{"compound": "amorphous InGaZnO4 (a-InGaZnO4)", "system": "O atom (bonded to 1 In and 2 Zn; 2.98 Å from the defect) at interstitial H (charge -1; as a hydroxyl; nearest metals Zn at 2.5 Å, Zn at 2.5 Å, Ga at 2.7 Å, In at 2.9 Å and Ga at 3.0 Å)", "method": "r2SCAN", "remark": "such values missed their lab check; a learned potential made the glass; it may ionize in a larger cell; metals trap two of the electrons, and in HSE06 such forms are almost never as stable as charge +1", "¹⁷O quadrupolar coupling constant C_Q [MHz]": 4.38, "EFG asymmetry parameter η": 0.34}
{"compound": "amorphous HfO2 film surface with an areal OH density of 6.7/nm²", "system": "reaction O-H* + Hf(OtBu)4 → O-Hf(OtBu)3* + tBuOH (Hf(OtBu)4 = tetrakis(tert-butoxo)hafnium) at a full inhibitor layer of bis(dimethylamino)dimethylsilane (bound by SiMe2(NMe2)2 + H* → SiC4H12N* + C2H7N; 1.7 per nm²), less one molecule per cell,, 1.19 nm² surface unit cell", "method": "r2SCAN+rVV10", "remark": "not checked against measurements; crowded by its periodic images; one patch of a glass that a learned potential made", "reaction barrier from the adsorbed state [eV]": 0.39}